Calculations on hexagonal Gd₂O₃ (P3̄m1, no. 164) with HSE06+BSE (remark: doubtful: the k-points may have missed a band edge, or a crossing of bands) yield a lowest bright exciton energy of 5.280 eV.
Calculations on BrCl₃GaNa (Cm, no. 8) (Cm ordering, 50% unlike pairs) with HSE06+BSE yield a lowest bright exciton energy of 4.147 eV and a BSE refractive index at 589 nm of 1.838.
Calculations on C₄H₁₆Cl₆N₂Pt (Immm, no. 71) (external pressure of 8 GPa) with HSE06+BSE (remark: doubtful: the result may have an error that comes from the set-up or the analysis) yield a lowest bright exciton energy of 2.414 eV.
With G0W0+BSE, we obtain for Cl (Cmce, no. 64) (ε_[100] = +2.25%, uniaxial) (remark: doubtful: the step to a band edge, which was taken from another method's bands, may not hold here) a lowest bright exciton energy of 5.859 eV and a BSE refractive index at 589 nm of 1.612.
Calculations on C₇H₅P (Pc, no. 7) (ε_[010] = +0.5%, uniaxial) with HSE06+BSE yield a lowest bright exciton energy of 2.822 eV.
Calculations on C5N4 (R3c) with HSE06+BSE (remark: doubtful: the result may have an error that comes from the set-up or the analysis) yield a lowest bright exciton energy of 5.401 eV.
With G0W0+BSE, we obtain for hexagonal NiO₃Sr (external pressure of 3 GPa) (remark: doubtful: the differences between the cells may be largely numerical noise or rounding) a lowest bright exciton energy of 3.474 eV and a strong optical absorption onset E_onset at 10 μm⁻¹ of 3.268 eV.
With G0W0+BSE, we obtain for AgC₆F₅ (Cmcm, no. 63) (shear strain of +1.12% between the [001] and [100] directions) a lowest bright exciton energy of 4.101 eV and a BSE refractive index at 589 nm of 1.833.